First-principles data

compound	space group	case	method	result
BaCd2	No. 74	-	DFT-r2SCAN	volumetric mass density 6.295 g/cm³; mean nearest-neighbour distance 3.201 Å; lattice parameter along the a axis 5.284 Å; length of lattice vector b 8.450 Å; lattice parameter c 8.559 Å; average distance from the Cd site to its 4 nearest neighbors 3.044 Å
hexagonal ZrO	-	biaxial ε_∥ = +1.5%, (0001) plane	DFT-r2SCAN	DOS within ~0.2 eV of E_F 0.043 states/eV per atom; strain energy per atom 6.451 meV per atom; average in-plane stress (tensile positive) 5.329 GPa